Computed values

Task: estimate the HSE06 hybrid DFT result for Al4 Ca1 O8 Pb1 (P2_1, no. 4).
Answer: calculated band gap 5.10 eV

Q: What does r²SCAN+U, scaled to measurement give for Cd1 Mg2 S5 Zn2 (I-4m2, no. 119)?
A: The Mn²⁺ emission energy (r2SCAN+U) is 2.26 eV.